Calculated properties

formula	space group	case	functional	surface energy [J/m²]
lanthanum indate	P21/m, #11	(010) surface, 8.2 Å thin film	r2SCAN	0.96
Fe2Pt3Al intermetallic	Cmmm, #65	(010) surface, 11.7 Å thin film	PET-OMat-S (machine-learned potential)	1.83